Within r2SCAN, a (100)-oriented surface of CsK2O4Os (space group I-4m2, no. 119) (12.8 Å thin film) is found to have an ionization energy of 3.17 eV.
Fe substituting for Al (site 3 of 5) in InAl5N4P2 (space group Cm) (1 in 15) was studied in r2SCAN (remark: doubtful: it includes the strain energy of another functional's geometry), where its substitution energy equals 1.91 eV.
A neutral Al self-interstitial (Al(i)) in AlGe3La2Rh4 (space group P-4m2, no. 115) (periodic cell with 30 atoms) was studied in r²SCAN+SOC, where its density of states within about 0.4 eV of the Fermi level equals 0.493 states/eV per atom.
Within SevenNet-0 (machine-learned potential), Zr2AgZn6 (space group P6/mmm) is found to have a lowest optical phonon at the zone centre (negative if imaginary) of 47.48 cm⁻¹.
Within r²SCAN+rVV10, C2LuMn2 (space group Fddd, no. 70) is found to have a volume of 10.9 Å³ per atom.
In5Sn (space group R32, no. 155) was studied in SevenNet-l3i5 (machine-learned potential) (remark: doubtful: it relaxed to a cell whose proportions differ from the given one's by over 8%), where its formation energy equals 0.01 eV per atom.
A neutral Mn-on-Co antisite (site 4 of 5) in Mn2FeCo5B4 (space group Cm) (36-atom cell, from the pure elements) was studied in HSE06 (remark: doubtful: it includes the strain energy of another functional's geometry), where its formation energy equals 1.66 eV.
Within HISS, Pd substituting for Ta (site 1 of 2) in 4Hb-TaS2 (space group P63/mmc) (1 in 12) is found to have a density of states within about 0.4 eV of the Fermi level of 0.393 states/eV per atom.
Within BLYP+U, a substitutional Ni impurity at the N site (Ni(N)) in pyrite-type N2Si (1-in-32 replacement) is found to have a net spin moment of the cell of 1 μB and a largest spin moment on one atom of 0.517 μB.
Within HSE06, a (100)-oriented surface of Al6As5P (space group C2, no. 5) (17.9 Å thin film) is found to have a surface energy of 0.82 J/m².
Within PBEsol, a neutral O vacancy (site 5 of 6) in SnTaNbO6 (space group Cm) (27-atom cell, from the pure elements) is found to have a formation energy of 5.62 eV.
Within r2SCAN, neutral antisite Zn on the Cr sublattice (Zn(Cr)) in CrO4ScZn (space group Imma, no. 74) (periodic cell with 28 atoms) is found to have a mean outward shift of the defect site's first shell of neighbours of 0.094 Å and a largest shift of a host atom of 0.117 Å.